Calculations on Ti on the Hf site in m-hafnia with hybrid DFT (HSE06) yield a trap level Et − Ev (+/0) of 0.31 eV, a trap depth Ec − Et (+/0) of 5.38 eV, a trap level Et − Ev (0/-) of 3.74 eV, a trap depth Ec − Et (0/-) of 1.95 eV, a trap level Et − Ev (-/2-) of 5.31 eV and a trap depth Ec − Et (-/2-) of 0.38 eV.